DFT results

With SevenNet-l3i5+D3(BJ) (machine-learned potential), we obtain for rhombohedral Sr₃Bi₂S₄Te₂ (space group R-3m, no. 166) a G_VRH of 21.44 GPa, a Hill-averaged Young's modulus of 55.17 GPa, a stiffness matrix element C11 of 73.92 GPa, a stiffness matrix element C12 of 27.68 GPa, a stiffness matrix element C13 of 31.82 GPa and a stiffness matrix element C33 of 58.94 GPa.

Calculations on rhombohedral KIrTe₂ (space group R-3m, no. 166) with GGA-PBEsol yield a G_VRH of 26.16 GPa, a Hill-averaged Young's modulus of 66.40 GPa, a stiffness matrix element C11 of 122.4 GPa, a stiffness matrix element C12 of 37.43 GPa and a stiffness matrix element C13 of 27.67 GPa.

Calculations on orthorhombic SrLi₂Cu (space group Cmcm, no. 63) with GGA-PBEsol yield a G_VRH of 12.90 GPa, a Hill-averaged Young's modulus of 32.58 GPa, a polycrystalline Poisson's ratio ν (Hill average) of 0.263, a polycrystalline longitudinal sound velocity of 3.699 km/s, a transverse elastic wave velocity in the polycrystal of 2.099 km/s and a θD from elastic constants of 242.9 K.

With MACE-MPA-0 (machine-learned potential), we obtain for cubic VMnFeSn (space group F-43m, no. 216) a G_VRH of 56.25 GPa, a Hill-averaged Young's modulus of 150.0 GPa, a stiffness matrix element C11 of 194.5 GPa, a stiffness matrix element C12 of 128.2 GPa, a stiffness matrix element C44 of 80.13 GPa and a polycrystalline Poisson's ratio ν (Hill average) of 0.334.